DFT results

- ordered In₀.₂Ga₀.₈Sb [Cm, no. 8], neutral antisite Ga on the Sb sublattice (site 5 of 5), 30-atom cell: r²SCAN (remark: doubtful: the moment doesn't fit the electron count, so bands are partly filled on this k-mesh) M_tot per cell 0.500 μB, largest local magnetic moment (spin contribution) 0.050 μB
- Cs2RbGa9 [I-4m2]: PET-OMat-S (machine-learned potential) B_0 29 GPa